| Crystal | Space group | Case | Theory | Remark | E_surf [J/m²] |
|---|---|---|---|---|---|
| trigonal Al2NP(11-20) surface | P3m1 | d_slab = 6.9 Å | rSCAN | doubtful: it includes the strain energy of another functional's geometry | 0.45 |